Simulation summary

a Si vacancy near the interface of Si4O5N2 on Si(001), 7.7 Å into the Si from interface 1, at a site bonded to 4 Si by HSE06 (remark: one site in one model; a broken-symmetry spin state; this method missed its lab check) => defect level for the vertical transition from charge 0 to -1, measured from the silicon valence band edge 0.93 eV, lattice relaxation energy following the vertical 0 → -1 transition 0.22 eV, defect level for the vertical transition from charge -1 to 0, measured from the silicon valence band edge 0.52 eV, lattice relaxation energy following the vertical -1 → 0 transition 0.18 eV, ΔQ (0/-1) 2.6 amu^½ Å
interstitial H near the interface of Al2O3 on Si(001), 1.0 Å into the amorphous Al2O3 from interface 2, the lower (001) face of Si against Al2O3, bonded to 1 O at charge +1, bonded to 1 Si at charge -1 by HSE06 (remark: one site in one model; one charge is only metastable; its rebonding leaves an atom further out short of a bond; this method missed its lab check; includes rebonding) => defect level for the vertical transition from charge 0 to +1, measured from the silicon valence band edge -0.12 eV, lattice relaxation energy following the vertical 0 → +1 transition 2.31 eV, ΔQ (+1/0) 5.9 amu^½ Å
missing Si atom close to the SiO2/Si(111) heterointerface, Si side of interface 2, 4.7 Å in, site bound to 4 Si by HSE06 (remark: one site in one model; one charge is only metastable; this method missed its lab check) => defect level for the vertical transition from charge -1 to -2, measured from the silicon valence band edge 1.52 eV, lattice relaxation energy following the vertical -1 → -2 transition 0.19 eV, defect level for the vertical transition from charge -2 to -1, measured from the silicon valence band edge 0.93 eV, lattice relaxation energy following the vertical -2 → -1 transition 0.40 eV, ΔQ (-1/-2) 6.4 amu^½ Å
a Si vacancy near the interface of Si2N2O on Si(001), 5.0 Å into the Si from interface 2, at a site bonded to 4 Si by HSE06 (remark: one site in one model; one charge is only metastable; a nearby site is lower; a lower state of another sort isn't counted; the carrier is trapped on other atoms nearby; this method missed its lab check; includes rebonding) => defect level for the vertical transition from charge -1 to -2, measured from the silicon valence band edge 1.42 eV, lattice relaxation energy following the vertical -1 → -2 transition 0.04 eV, defect level for the vertical transition from charge -2 to -1, measured from the silicon valence band edge 0.79 eV, lattice relaxation energy following the vertical -2 → -1 transition 0.59 eV, ΔQ (-1/-2) 10.2 amu^½ Å